Computed values

LiMgPdSn (space group F-43m) by PBEsol => enthalpy of formation -0.62 eV atom⁻¹
BaAu₂O₄ (space group I4₁/a) by rev-vdW-DF2 => enthalpy of formation -1.26 eV atom⁻¹